Calculated properties

* RhSi (Pnma), dissolved Re, rich limits set by the pure elements or spontaneous vacancies, ignoring other compounds: optB86b-vdW on r2SCAN geometries (remark: the same calculation in r2SCAN missed its lab check) equilibrium activation energy Q for diffusion via Rh vacancies in the Rh-rich limit, measured from its lowest-energy site 5.39 eV, Q (V_Rh mechanism, equilibrium, Si-rich, from the most stable site) 3.82 eV